PBEsol predicts that Al2ZrO5 [Cmcm, #63] has an orientationally averaged effective hole mass (harmonic average) of 1.127 m_e. PBEsol gives PbZrO3 [Pnma, #62] (remark: doubtful) an orientationally averaged effective hole mass (harmonic average) of 0.765 m_e. r2SCAN gives NaInSnO4 [Pmc2_1, #26] (remark: doubtful) an orientationally averaged effective hole mass (harmonic average) of 1.737 m_e. GLLB-SC gives AgTaO3 [Pm-3m, #221] (+4.5% isotropic strain within the (001) plane) an orientationally averaged effective hole mass (harmonic average) of 1.696 m_e.